DFT results

Task: estimate the r2SCAN+rVV10 result for a Cl atom (bonded to Cl, and to Hf of the surface) of intact adsorbed Cl2 on clean m-HfO₂(001) (at a coverage of 0.95/nm²) (remark: the surface is metastable, as it has a lower form; partly dissociated, with a bond stretched by over 18%; at best metastable, as a reacted form is lower; a bond of the surface opens).
Answer: bond length Cl-Cl 2.39 Å, bond length Cl-Hf (to the surface) 2.58 Å and height above the adsorbate-free surface's top heavy atom 2.0 Å